## strontium fluoride (SrF2) (Fm-3m), fluorite lattice, pulled along [110], free to deform laterally and in shear
r2SCAN results
strain perpendicular to both the pulling direction and [001] at 1% axial extension: -0.4 %
strain perpendicular to both the pulling direction and [001] at 2.5% axial extension: -0.9 %
strain perpendicular to both the pulling direction and [001] at 5% axial extension: -1.7 %
strain perpendicular to both the pulling direction and [001] at 7.5% axial extension: -2.5 %
strain perpendicular to both the pulling direction and [001] at 10% axial extension: -3.1 %
strain perpendicular to both the pulling direction and [001] at 12.5% axial extension: -3.7 %

## disilicon dinitride oxide (Si2N2O) (Cmc2_1), sinoite structure (lattice parameters c < b < a), tension along [010] under uniaxial stress
r2SCAN results
transverse strain along [100] at 30% tensile strain: -7.8 %
transverse strain along [100] at 31.2% tensile strain: -7.9 %
transverse strain along [100] at 31.9% tensile strain: -7.9 %
transverse strain along [100] at 32.5% tensile strain: -7.8 %